Calculated properties

| Formula | Space group | System | Theory | Remark | Result | measured |
|---|---|---|---|---|---|---|
| Bi1 Na6 Sb1(112̄0) surface | P6̄m2, no. 187 | 10.9 Å film | GGA-PBE | - | mean nearest-neighbour distance 3.118 Å; slab thickness d between the centres of the outermost atoms 8.573 Å; shortest interatomic distance 2.993 Å | - |
| Al6 Mo1 Ti1 | C2/m, no. 12 | neutral O in an interstitial position (Oᵢ), 24-atom cell | r²SCAN | - | DOS within ~0.4 eV of EF 0.302 states/eV per atom | - |
| ordered HfSe₀.₇₅S₀.₂₅Te | - | free-standing 2D crystal | rSCAN | doubtful: it includes the strain energy of another functional's geometry | ΔE_mix vs. isostructural 2D HfSeTe and 2D HfSTe -1.280 meV/atom | - |
| B2 VMn(1 1 0) surface | - | 8.0 Å film | LDA | doubtful | WF 5.05 eV | - |
| ordered Zr₀.₅Ti₀.₅Si | Pmc2₁, no. 26 | Hf substitutional on Zr (HfZr), 25% Hf | r²SCAN | - | DOS within ~0.4 eV of EF 0.342 states/eV per atom | - |
| MnP-type PdSi | Pnma | (010) surface, 8.6 Å film | GGA-PBE | doubtful: it includes the strain energy of another functional's geometry | specific surface energy 1.39 J m-2 | - |
| Ge4 Hf1 Ni4 Pd2 V1 | I4mm, no. 107 | - | SevenNet-l3i5 (machine-learned potential) | - | shear modulus (VRH average) 28.68 GPa; Young's modulus E in the Hill approximation 81.28 GPa; highest Γ-point phonon frequency of the simulation cell 337.4 cm⁻¹; mixing enthalpy with respect to P4mm HfPdNi₂Ge₂ and P4mm VPdNi₂Ge₂ 10.31 meV/atom | - |
| Co3 Fe2(0 0 1) surface | I4/mmm, no. 139 | 14.2 Å film | PET-OMat-S (machine-learned potential) | - | specific surface energy 2.55 J m-2 | - |
| B1 yttrium arsenide(0 0 1) surface | - | 17.5 Å film | r²SCAN | - | WF 4.09 eV | - |
| Cu1 Ni1(1 1 0) surface | Pm3̄m, no. 221 | 8.0 Å film | GGA-PBE | - | calculated band-gap energy 0.00 eV | - |
| CdZn2O3 | P3m1 | N substituting for O (next to 4 Zn), 16.7% N | HSE06 | - | calculated E_gap (HOMO-LUMO) 0.000 eV | - |
| TiO2-II | Pbcn | (010) surface, 11.0 Å film | GGA-PBE | - | electron affinity 4.45 eV | TiO2 (rutile, P42/mnm): electron affinity 3.9 eV (approximate) |
| Si3Ge2Sn | P3m1 | - | HSE06 | - | calculated maximum gap around the Fermi energy 0.709 eV; calculated E_gap (HOMO-LUMO) 0.709 eV | - |
| HfZrTiN3 | P3m1 | - | r²SCAN | - | DOS within ~0.2 eV of EF 0.343 states/eV per atom | - |
| zinc-blende aluminum nitride(1 1 0) surface | - | 7.7 Å film | HSE06@PBE | - | electron affinity 2.75 eV | AlN (P63mc): electron affinity 1.9 eV |
| ordered Sn₀.₂Ge₀.₂Si₀.₆ | R3m, no. 160 | neutral Si vacancy (VSi) (site 5 of 6), 30-atom cell, from the pure elements | GGA-PBEsol | - | defect formation energy 3.09 eV | - |
| ordered ZnSi₀.₂₅Ge₀.₇₅N₂ | P1, no. 1 | - | LDA | - | average nearest-neighbor distance around Si (CN = 4) 1.751 Å | - |
| B1 Nb1 O4 | I4₁/amd, no. 141 | - | GGA-PBEsol | - | enthalpy of formation -2.72 eV/atom | - |
| MgZn2Te3 | Imm2 | - | HSE06 | - | calculated maximum gap around the Fermi energy 2.550 eV; calculated E_gap (HOMO-LUMO) 2.550 eV | - |
| H1 Si3 | - | free-standing 2D crystal | PBE0@PBE | - | electron affinity 3.15 eV | - |
| hafnium silicon telluride (HfSiTe) | P4/nmm, no. 129 | (1 0 0) surface, 3.7 Å film | RPBE | - | DOS within ~0.2 eV of EF 0.820 states/eV per atom | - |
| HfTe2 | P-3m1 | V substituting for Hf, 1 in 9 | PBE+D3(BJ) | - | lattice parameter a 3.855 Å; length of lattice vector c 6.535 Å; average bond length at the dopant site (6 nearest neighbors) 2.780 Å; relative change in mean atomic volume -1.569 % | - |
| 3C-gallium phosphide | - | - | revPBE | - | enthalpy of formation -0.41 eV/atom | formation enthalpy -102 kJ/mol, or -0.529 eV/atom (cubic) |
| body-centered tetragonal carbon | - | - | LDA | - | lattice parameter a 4.324 Å; length of lattice vector c 2.481 Å | - |